First-principles data

Q: What does optB88-vdW//rev-vdW-DF2 give for the reaction Al(Me-amd)* → Al* + Me-amd* on Al-terminated θ-CuAl2(001) precovered with 10.9 Al per nm² (1.46 nm² cell, Me-amd: N,N'-dimethylacetamidinate) (remark: the same calculation in rev-vdW-DF2 missed its lab check on clean surfaces' barriers; the saddle has no imaginary mode on a rigid slab; the surface itself rearranges)?
A: The ΔE_TS relative to the clean surface (gas-phase reference for both) is 0.08 eV.

Task: estimate the optB88-vdW//rev-vdW-DF2 result for the reaction N2H4* + Cl* → NH2NH* + HCl* on Mo(110) precovered with 8.9 Cl per nm² (1.12 nm² cell) (remark: the same calculation in rev-vdW-DF2 missed its lab check on clean surfaces' barriers; the barrier may be too high, as the path starts above the reactants' lowest state; the layer rearranges into a higher form than its reference, and a lower one may exist; it binds differently on the clean surface; the clean surface's value is doubtful).
Answer: ΔE_TS relative to the clean surface (gas-phase reference for both) 1.54 eV

Task: estimate the RPBE//rev-vdW-DF2 result for the reaction SiH2Cl2* → SiHCl2* + H* on Ni/Si-terminated NiSi(111) precovered with 1.9 acac per nm² (1.54 nm² cell, acac: acetylacetonate) (remark: it binds differently on the clean surface; the clean surface's cell may differ in width).
Answer: ΔE_TS relative to the clean surface (gas-phase reference for both) 0.10 eV

Task: estimate the RPBE//rev-vdW-DF2 result for the reaction RuCp2* → Ru(cyclo[CCHCHCHCH])(Cp)* + H* on Ru(0001) precovered with 1.3 (Cp) per nm² (simulation cell of 1.59 nm² in the surface plane) (remark: it binds differently on the clean surface).
Answer: ΔE_TS relative to the clean surface (gas-phase reference for both) 0.34 eV

Task: estimate the optB88-vdW//rev-vdW-DF2 result for the reaction Ni(CO)4* → Ni(CO)3* + CO* on Al/Ni-terminated NiAl(110) precovered with 4.3 C2H5 per nm² (simulation cell of 0.94 nm² in the surface plane) (remark: the same calculation in rev-vdW-DF2 missed its lab check on clean surfaces' barriers; the layer rearranges into a higher form than its reference, and a lower one may exist; it binds differently on the clean surface).
Answer: ΔE_TS relative to the clean surface (gas-phase reference for both) 0.98 eV

Q: What does RPBE//rev-vdW-DF2 give for H transfer to the surface (H2O* → OH* + H*) on the Si-terminated (112) slab of tetragonal MoSi2 with a preadsorbed O layer of 14.5 atoms nm⁻² (simulation cell of 1.24 nm² in the surface plane) (remark: the layer has a lower arrangement that the search missed; the barrier may be too high, as the path starts above the reactants' lowest state; the surface itself rearranges; the layer rearranges into a higher form than its reference, and a lower one may exist; may include a further rebuilding of the surface)?
A: The ΔE_TS relative to the clean surface (gas-phase reference for both) is 0.37 eV.

Task: estimate the optB88-vdW//rev-vdW-DF2 result for Si–Cl bond scission in adsorbed SiCl on Rh(211) with a Si precoverage of 23.4 × 10^14 cm⁻² (simulation cell of 1.07 nm² in the surface plane) (remark: the same calculation in rev-vdW-DF2 missed its lab check on clean surfaces' barriers; the layer has a lower arrangement that the search missed; the barrier may be far too high, as the path may not begin at the reactant's lowest pose; the surface itself rearranges; counts from the reactant's rearranged layer; the top may be too high, as its layer is in a higher form than the reactant's; only an estimate, as no saddle converged).
Answer: ΔE_TS relative to the clean surface (gas-phase reference for both) 5.57 eV

Task: estimate the r2SCAN+rVV10//rev-vdW-DF2 result for the reaction Ti(C6H6)2* → Ti(cyclo[CCHCHCHCHCH])(C6H6)* + H* on Si-terminated C54-TiSi2(111) precovered with 15.4 Si per nm² (simulation cell of 1.82 nm² in the surface plane) (remark: the same calculation in rev-vdW-DF2 missed its lab check on clean surfaces' barriers; the barrier may be too high, as the path starts above the reactants' lowest state; the layer is metastable; the barrier may be too low, as DFT didn't follow the whole path; it binds differently on the clean surface; the clean surface's cell may differ in width).
Answer: ΔE_TS relative to the clean surface (gas-phase reference for both) -0.35 eV